Q: What does r²SCAN give for Zn at the Σ9 (221)[1-10] symmetric tilt grain boundary in fcc Rh (substituting for Rh 0.6 Å from the boundary plane, one solute atom per 0.87 nm²) (remark: this method missed its lab check)?
A: The segregation energy from a substitutional site in bulk Rh (negative if bound) is -0.03 eV.